* trigonal Li4TeI2 (P-3m1), (0001) face: r2SCAN+rVV10 ionization energy 6.18 eV
* MgAl2O4 spinel (Fd-3m), (110) surface: r2SCAN meta-GGA ionization energy 6.20 eV
* NaZnAs (F-43m), (110) surface: r2SCAN+rVV10 ionization energy 3.53 eV
* α-AlLiO2, (10-14) face: r2SCAN meta-GGA ionization energy 6.19 eV